| compound | system | theory | remark | energy of the transition state relative to the neutral passivated site alone and an electron at the conduction edge of Si [eV] |
|---|---|---|---|---|
| unsaturated bond on a Si atom bonded to three other Si atoms, close to the interface of Al2O3 on Si(001) | 0.9 Å into the Si from interface 1, the upper (001) face of Si against Al2O3, total charge -1, reaction: Si-H → H in one of that atom's back bonds | DFT (r2SCAN) | one path at one site in one model; more than one step, with one saddle converged; the same calculation in HSE06 missed its lab check | 1.89 |